First-principles data

the reaction PF* → F* + P* on Si-terminated Mo5Si3(110) by harmonic transition-state theory on optB88-vdW//rev-vdW-DF2 (remark: the same calculation in rev-vdW-DF2 missed its lab check on barriers) → log10 of the forward rate constant in s⁻¹ at 200 °C 10.4, log10 of the forward rate constant in s⁻¹ at 300 °C 10.8, log10 of the forward rate constant in s⁻¹ at 400 °C 11.0, 300 °C reverse rate constant per site at unit coverages, log10(k/s⁻¹) 1.7
reaction HCl* → Cl* + H* on Al/Cu-terminated η2-CuAl(001) (axes b < c < a) by RPBE//rev-vdW-DF2 → activation energy from the adsorbed reactant 0.05 eV, TS energy vs. gas-phase reactant 0.07 eV
alpha-Al2O3 (R-3c), C on O's site next to Ge on Al's site, in its lowest form at each charge by hybrid DFT (HSE06) (remark: the supercell may bias an open shell's anisotropy; not checked against measurements) → sensitivity of the defect formation energy to biaxial tensile strain in the (001) plane, charge state +1, electron chemical potential at the VBM -75 meV/%, lowest slope of formation energy vs. tensile strain among defect orientations, uniaxial stress along [100], charge +1, Fermi level at the valence band maximum -39 meV/%, max. dE_f/dε over orientations (uniaxial stress ∥ [100], tensile ε > 0, q = +1, EF = E_VBM) -12 meV/%
β-Si3N4(0001) with 6.0 NH2/nm² and 6.0 NH/nm², band of the rock of NH2 bonded to Si (mixed with the Si-N stretch of NH2 bonded to Si; the higher in wavenumber of 2 such; 4 modes per cell) at the reacting site after the step N-MoF5* + NH3 → N-MoF4(NH2)* + HF (earlier: MoF6 binds at N-H and loses F as HF; one surface proton had also moved), 1.5 nm² surface cell by r²SCAN+rVV10 (remark: the product may have lower forms; less sure, as it couples to atoms that were held) → contribution of the assigned motion to the band 67 %